Simulation summary

As measured, GaCuS2 (I-42d) has a bulk modulus of 94 GPa (chalcopyrite).
Q: What does vdW-DF2, under hydrostatic pressure give for chalcopyrite GaCuS2?
A: The bulk elastic modulus is 60 GPa.